Computed values

Boltzmann equation in the hybrid HSE06 gives CuBe2AlSe4 [I-4] (temperature: 300) a directionally averaged HSE06 κ_L at 300 K of 14.8 W/m·K, a HSE06 Boltzmann-transport lattice thermal conductivity κ_l along the poorest-conducting direction at 300 K of 14.51 W/m·K, a κ_L anisotropy (max/min) at 300 K from the HSE06 phonon BTE of 1.03, a phonon ⟨Γ/ω⟩ at 300 K (HSE06, BTE) of 0.83 % and an off-diagonal fraction κ_OD/κ_L at 300 K from phonon Boltzmann transport at the HSE06 level of 0.64 %.

Boltzmann equation in the hybrid HSE06 gives CuBe2BS4 [I-4] (temperature: 300) a directionally averaged HSE06 κ_L at 300 K of 23.0 W/m·K, a HSE06 Boltzmann-transport lattice thermal conductivity κ_l along the poorest-conducting direction at 300 K of 21.27 W/m·K, a κ_L anisotropy (max/min) at 300 K from the HSE06 phonon BTE of 1.12, a phonon ⟨Γ/ω⟩ at 300 K (HSE06, BTE) of 0.75 % and an off-diagonal fraction κ_OD/κ_L at 300 K from phonon Boltzmann transport at the HSE06 level of 0.58 %.

Boltzmann equation in the hybrid HSE06 predicts that Cs2RbCa2VMo2O12 [C2/c] (temperature: 300) has a directionally averaged HSE06 κ_L at 300 K of 0.70 W/m·K, a HSE06 Boltzmann-transport lattice thermal conductivity κ_l along the poorest-conducting direction at 300 K of 0.56 W/m·K, a κ_L anisotropy (max/min) at 300 K from the HSE06 phonon BTE of 1.53, a phonon ⟨Γ/ω⟩ at 300 K (HSE06, BTE) of 5.64 % and an off-diagonal fraction κ_OD/κ_L at 300 K from phonon Boltzmann transport at the HSE06 level of 51.46 %.

Boltzmann equation in the hybrid HSE06 gives CuMg5O6 [Pmma] (temperature: 300) (remark: without scattering by spins) a directionally averaged HSE06 κ_L at 300 K of 21.7 W/m·K, a HSE06 Boltzmann-transport lattice thermal conductivity κ_l along the poorest-conducting direction at 300 K of 17.58 W/m·K and a κ_L anisotropy (max/min) at 300 K from the HSE06 phonon BTE of 1.37.

Boltzmann equation in the hybrid HSE06 predicts that cubic AlN [F-43m] (temperature: 300) has a directionally averaged HSE06 κ_L at 300 K of 314.0 W/m·K, a HSE06 Boltzmann-transport lattice thermal conductivity κ_l along the poorest-conducting direction at 300 K of 313.60 W/m·K, a κ_L anisotropy (max/min) at 300 K from the HSE06 phonon BTE of 1.00, a phonon ⟨Γ/ω⟩ at 300 K (HSE06, BTE) of 0.18 % and an off-diagonal fraction κ_OD/κ_L at 300 K from phonon Boltzmann transport at the HSE06 level of 0.57 %. In experiments on AlN (2H, P63mc), the thermal conductivity is 2.85 W/(cm K), or 285 W/(m K).

Boltzmann equation in the hybrid HSE06 predicts that CaTiO2 [P6_3/mmc] (temperature: 300) has a directionally averaged HSE06 κ_L at 300 K of 24.8 W/m·K, a HSE06 Boltzmann-transport lattice thermal conductivity κ_l along the poorest-conducting direction at 300 K of 24.48 W/m·K, a κ_L anisotropy (max/min) at 300 K from the HSE06 phonon BTE of 1.04, a phonon ⟨Γ/ω⟩ at 300 K (HSE06, BTE) of 0.61 % and an off-diagonal fraction κ_OD/κ_L at 300 K from phonon Boltzmann transport at the HSE06 level of 0.74 %.

Boltzmann equation in the hybrid HSE06 gives Be2BPN4 [Pmn2_1] (temperature: 300) a directionally averaged HSE06 κ_L at 300 K of 256.8 W/m·K, a HSE06 Boltzmann-transport lattice thermal conductivity κ_l along the poorest-conducting direction at 300 K of 201.27 W/m·K, a κ_L anisotropy (max/min) at 300 K from the HSE06 phonon BTE of 1.43, a phonon ⟨Γ/ω⟩ at 300 K (HSE06, BTE) of 0.10 % and an off-diagonal fraction κ_OD/κ_L at 300 K from phonon Boltzmann transport at the HSE06 level of 0.09 %.

Boltzmann equation in the hybrid HSE06 gives Ba3Lu4O9 [R3] (temperature: 300) a directionally averaged HSE06 κ_L at 300 K of 1.46 W/m·K, a HSE06 Boltzmann-transport lattice thermal conductivity κ_l along the poorest-conducting direction at 300 K of 1.41 W/m·K, a κ_L anisotropy (max/min) at 300 K from the HSE06 phonon BTE of 1.10, a mean fractional phonon linewidth ⟨Γ/ω⟩ at T = 300 K from HSE06 of 6.0 % and an off-diagonal fraction κ_OD/κ_L at 300 K from phonon Boltzmann transport at the HSE06 level of 34.95 %.

Boltzmann equation in the hybrid HSE06 predicts that MnRh2O4 [Fd-3m] (temperature: 300) (remark: without scattering by spins) has a directionally averaged HSE06 κ_L at 300 K of 54.8 W/m·K, a HSE06 Boltzmann-transport lattice thermal conductivity κ_l along the poorest-conducting direction at 300 K of 54.76 W/m·K and a κ_L anisotropy (max/min) at 300 K from the HSE06 phonon BTE of 1.00.

Boltzmann equation in the hybrid HSE06 gives LiCo4GaO8 [F-43m] (temperature: 300) a directionally averaged HSE06 κ_L at 300 K of 80.9 W/m·K, a HSE06 Boltzmann-transport lattice thermal conductivity κ_l along the poorest-conducting direction at 300 K of 80.95 W/m·K, a κ_L anisotropy (max/min) at 300 K from the HSE06 phonon BTE of 1.00, a phonon ⟨Γ/ω⟩ at 300 K (HSE06, BTE) of 0.28 % and an off-diagonal fraction κ_OD/κ_L at 300 K from phonon Boltzmann transport at the HSE06 level of 0.56 %.

Boltzmann equation in the hybrid HSE06 predicts that ordered KNa4.5Li0.5AlAs3 [P1] (temperature: 300) has a directionally averaged HSE06 κ_L at 300 K of 0.56 W/m·K, a HSE06 Boltzmann-transport lattice thermal conductivity κ_l along the poorest-conducting direction at 300 K of 0.46 W/m·K, a κ_L anisotropy (max/min) at 300 K from the HSE06 phonon BTE of 1.35, a phonon ⟨Γ/ω⟩ at 300 K (HSE06, BTE) of 6.85 % and an off-diagonal fraction κ_OD/κ_L at 300 K from phonon Boltzmann transport at the HSE06 level of 52.62 %.

Boltzmann equation in the hybrid HSE06 gives GaCr(BO3)2 [R-3] (temperature: 300) (remark: without scattering by spins) a directionally averaged HSE06 κ_L at 300 K of 22.4 W/m·K, a HSE06 Boltzmann-transport lattice thermal conductivity κ_l along the poorest-conducting direction at 300 K of 20.83 W/m·K and a κ_L anisotropy (max/min) at 300 K from the HSE06 phonon BTE of 1.11.

Boltzmann equation in the hybrid HSE06 predicts that Cs2CuP [Cmcm] (temperature: 300) has a directionally averaged HSE06 κ_L at 300 K of 0.53 W/m·K, a HSE06 Boltzmann-transport lattice thermal conductivity κ_l along the poorest-conducting direction at 300 K of 0.46 W/m·K, a κ_L anisotropy (max/min) at 300 K from the HSE06 phonon BTE of 1.43, a phonon ⟨Γ/ω⟩ at 300 K (HSE06, BTE) of 6.80 % and an off-diagonal fraction κ_OD/κ_L at 300 K from phonon Boltzmann transport at the HSE06 level of 24.00 %.

Boltzmann equation in the hybrid HSE06 predicts that Mg2BN2Cl [R-3m] (temperature: 300) has a directionally averaged HSE06 κ_L at 300 K of 8.6 W/m·K, a HSE06 Boltzmann-transport lattice thermal conductivity κ_l along the poorest-conducting direction at 300 K of 4.98 W/m·K, a κ_L anisotropy (max/min) at 300 K from the HSE06 phonon BTE of 2.08, a phonon ⟨Γ/ω⟩ at 300 K (HSE06, BTE) of 1.76 % and an off-diagonal fraction κ_OD/κ_L at 300 K from phonon Boltzmann transport at the HSE06 level of 2.82 %.

Boltzmann equation in the hybrid HSE06 predicts that Cu3FeTa3O12 [R-3] (temperature: 300) (remark: without scattering by spins) has a directionally averaged HSE06 κ_L at 300 K of 8.65 W/m·K, a HSE06 Boltzmann-transport lattice thermal conductivity κ_l along the poorest-conducting direction at 300 K of 8.18 W/m·K and a κ_L anisotropy (max/min) at 300 K from the HSE06 phonon BTE of 1.17.

Boltzmann equation in the hybrid HSE06 gives WTe9O30 [R-3] (temperature: 300) a directionally averaged HSE06 κ_L at 300 K of 34.1 W/m·K, a HSE06 Boltzmann-transport lattice thermal conductivity κ_l along the poorest-conducting direction at 300 K of 29.51 W/m·K, a κ_L anisotropy (max/min) at 300 K from the HSE06 phonon BTE of 1.46 and a phonon ⟨Γ/ω⟩ at 300 K (HSE06, BTE) of 0.80 %.

Boltzmann equation in the hybrid HSE06 predicts that Cs2TiSnW2O8(AsO4)2 [P1] (temperature: 300) has a directionally averaged HSE06 κ_L at 300 K of 0.68 W/m·K, a HSE06 Boltzmann-transport lattice thermal conductivity κ_l along the poorest-conducting direction at 300 K of 0.29 W/m·K, a κ_L anisotropy (max/min) at 300 K from the HSE06 phonon BTE of 3.16, a phonon ⟨Γ/ω⟩ at 300 K (HSE06, BTE) of 6.45 % and an off-diagonal fraction κ_OD/κ_L at 300 K from phonon Boltzmann transport at the HSE06 level of 48.38 %.

Boltzmann equation in the hybrid HSE06 gives ScGa2RhO6 [P-3m1] (temperature: 300) a directionally averaged HSE06 κ_L at 300 K of 27.9 W/m·K, a HSE06 Boltzmann-transport lattice thermal conductivity κ_l along the poorest-conducting direction at 300 K of 18.86 W/m·K, a κ_L anisotropy (max/min) at 300 K from the HSE06 phonon BTE of 1.72, a phonon ⟨Γ/ω⟩ at 300 K (HSE06, BTE) of 1.52 % and an off-diagonal fraction κ_OD/κ_L at 300 K from phonon Boltzmann transport at the HSE06 level of 1.28 %.

Boltzmann equation in the hybrid HSE06 gives ordered TaPtIn0.5Ga0.5 [P-4m2] (temperature: 300) a directionally averaged HSE06 κ_L at 300 K of 18.1 W/m·K, a HSE06 Boltzmann-transport lattice thermal conductivity κ_l along the poorest-conducting direction at 300 K of 17.03 W/m·K, a κ_L anisotropy (max/min) at 300 K from the HSE06 phonon BTE of 1.10, a phonon ⟨Γ/ω⟩ at 300 K (HSE06, BTE) of 0.33 % and an off-diagonal fraction κ_OD/κ_L at 300 K from phonon Boltzmann transport at the HSE06 level of 0.28 %.

Boltzmann equation in the hybrid HSE06 predicts that Mg13Se7S6 [R-3] (temperature: 300) has a directionally averaged HSE06 κ_L at 300 K of 2.79 W/m·K, a HSE06 Boltzmann-transport lattice thermal conductivity κ_l along the poorest-conducting direction at 300 K of 2.74 W/m·K, a κ_L anisotropy (max/min) at 300 K from the HSE06 phonon BTE of 1.06 and a mean fractional phonon linewidth ⟨Γ/ω⟩ at T = 300 K from HSE06 of 3.0 %.

Boltzmann equation in the hybrid HSE06 gives Ba2GaTaO6 [Fm-3m] (temperature: 300) a directionally averaged HSE06 κ_L at 300 K of 7.6 W/m·K, a HSE06 Boltzmann-transport lattice thermal conductivity κ_l along the poorest-conducting direction at 300 K of 7.55 W/m·K, a κ_L anisotropy (max/min) at 300 K from the HSE06 phonon BTE of 1.00, a phonon ⟨Γ/ω⟩ at 300 K (HSE06, BTE) of 2.02 % and an off-diagonal fraction κ_OD/κ_L at 300 K from phonon Boltzmann transport at the HSE06 level of 5.47 %.

Boltzmann equation in the hybrid HSE06 predicts that RuAl3 [P4_2/mnm] (temperature: 300) has a directionally averaged HSE06 κ_L at 300 K of 8.9 W/m·K, a HSE06 Boltzmann-transport lattice thermal conductivity κ_l along the poorest-conducting direction at 300 K of 7.51 W/m·K, a κ_L anisotropy (max/min) at 300 K from the HSE06 phonon BTE of 1.29, a phonon ⟨Γ/ω⟩ at 300 K (HSE06, BTE) of 1.19 % and an off-diagonal fraction κ_OD/κ_L at 300 K from phonon Boltzmann transport at the HSE06 level of 3.10 %.

Boltzmann equation in the hybrid HSE06 gives KAgV2Te2O12 [Cc] (temperature: 300) a directionally averaged HSE06 κ_L at 300 K of 1.2 W/m·K, a HSE06 Boltzmann-transport lattice thermal conductivity κ_l along the poorest-conducting direction at 300 K of 1.03 W/m·K, a κ_L anisotropy (max/min) at 300 K from the HSE06 phonon BTE of 1.26, a mean fractional phonon linewidth ⟨Γ/ω⟩ at T = 300 K from HSE06 of 3.9 % and an off-diagonal fraction κ_OD/κ_L at 300 K from phonon Boltzmann transport at the HSE06 level of 58.50 %.

Boltzmann equation in the hybrid HSE06 predicts that AuSbS2 [C2/c] (temperature: 300) (remark: relaxed again to a volume 11% larger than its try's) has a directionally averaged HSE06 κ_L at 300 K of 0.66 W/m·K, a HSE06 Boltzmann-transport lattice thermal conductivity κ_l along the poorest-conducting direction at 300 K of 0.43 W/m·K, a κ_L anisotropy (max/min) at 300 K from the HSE06 phonon BTE of 2.48, a phonon ⟨Γ/ω⟩ at 300 K (HSE06, BTE) of 2.30 % and an off-diagonal fraction κ_OD/κ_L at 300 K from phonon Boltzmann transport at the HSE06 level of 13.00 %.

Boltzmann equation in the hybrid HSE06 gives ordered Ge0.5Si0.5 [P6_3mc] (temperature: 300) a directionally averaged HSE06 κ_L at 300 K of 102.8 W/m·K, a HSE06 Boltzmann-transport lattice thermal conductivity κ_l along the poorest-conducting direction at 300 K of 91.60 W/m·K, a κ_L anisotropy (max/min) at 300 K from the HSE06 phonon BTE of 1.18, a phonon ⟨Γ/ω⟩ at 300 K (HSE06, BTE) of 0.15 % and an off-diagonal fraction κ_OD/κ_L at 300 K from phonon Boltzmann transport at the HSE06 level of 0.11 %.

Boltzmann equation in the hybrid HSE06 predicts that PtSiS [P2_13] (temperature: 300) has a directionally averaged HSE06 κ_L at 300 K of 47.2 W/m·K, a HSE06 Boltzmann-transport lattice thermal conductivity κ_l along the poorest-conducting direction at 300 K of 47.19 W/m·K, a κ_L anisotropy (max/min) at 300 K from the HSE06 phonon BTE of 1.00, a phonon ⟨Γ/ω⟩ at 300 K (HSE06, BTE) of 0.20 % and an off-diagonal fraction κ_OD/κ_L at 300 K from phonon Boltzmann transport at the HSE06 level of 0.13 %.

Boltzmann equation in the hybrid HSE06 predicts that BeGeAs2 [I-42d] (temperature: 300) has a directionally averaged HSE06 κ_L at 300 K of 49.5 W/m·K, a HSE06 Boltzmann-transport lattice thermal conductivity κ_l along the poorest-conducting direction at 300 K of 48.48 W/m·K, a κ_L anisotropy (max/min) at 300 K from the HSE06 phonon BTE of 1.03, a phonon ⟨Γ/ω⟩ at 300 K (HSE06, BTE) of 0.23 % and an off-diagonal fraction κ_OD/κ_L at 300 K from phonon Boltzmann transport at the HSE06 level of 0.29 %.

Boltzmann equation in the hybrid HSE06 predicts that cubic perovskite SrSiO3 (temperature: 300) has a directionally averaged HSE06 κ_L at 300 K of 17.3 W/m·K, a HSE06 Boltzmann-transport lattice thermal conductivity κ_l along the poorest-conducting direction at 300 K of 17.32 W/m·K, a κ_L anisotropy (max/min) at 300 K from the HSE06 phonon BTE of 1.00, a phonon ⟨Γ/ω⟩ at 300 K (HSE06, BTE) of 1.91 % and an off-diagonal fraction κ_OD/κ_L at 300 K from phonon Boltzmann transport at the HSE06 level of 3.01 %.

Boltzmann equation in the hybrid HSE06 predicts that IrSiS [P21/c] (temperature: 300) has a directionally averaged HSE06 κ_L at 300 K of 38.2 W/m·K, a HSE06 Boltzmann-transport lattice thermal conductivity κ_l along the poorest-conducting direction at 300 K of 33.67 W/m·K, a κ_L anisotropy (max/min) at 300 K from the HSE06 phonon BTE of 1.24, a phonon ⟨Γ/ω⟩ at 300 K (HSE06, BTE) of 0.34 % and an off-diagonal fraction κ_OD/κ_L at 300 K from phonon Boltzmann transport at the HSE06 level of 0.17 %.

Boltzmann equation in the hybrid HSE06 predicts that K4ZnMnV4O14 [P-4] (temperature: 300) (remark: without scattering by spins) has a directionally averaged HSE06 κ_L at 300 K of 0.77 W/m·K, a HSE06 Boltzmann-transport lattice thermal conductivity κ_l along the poorest-conducting direction at 300 K of 0.47 W/m·K and a κ_L anisotropy (max/min) at 300 K from the HSE06 phonon BTE of 1.97.

Boltzmann equation in the hybrid HSE06 predicts that CuAlSi2As4 [Pc] (temperature: 300) has a directionally averaged HSE06 κ_L at 300 K of 22.6 W/m·K, a HSE06 Boltzmann-transport lattice thermal conductivity κ_l along the poorest-conducting direction at 300 K of 21.95 W/m·K, a κ_L anisotropy (max/min) at 300 K from the HSE06 phonon BTE of 1.05, a phonon ⟨Γ/ω⟩ at 300 K (HSE06, BTE) of 0.57 % and an off-diagonal fraction κ_OD/κ_L at 300 K from phonon Boltzmann transport at the HSE06 level of 0.51 %.

Boltzmann equation in the hybrid HSE06 predicts that SrCuPt2O6 [Cmmm] (temperature: 300) (remark: without scattering by spins) has a directionally averaged HSE06 κ_L at 300 K of 42.6 W/m·K, a HSE06 Boltzmann-transport lattice thermal conductivity κ_l along the poorest-conducting direction at 300 K of 29.22 W/m·K and a κ_L anisotropy (max/min) at 300 K from the HSE06 phonon BTE of 2.13.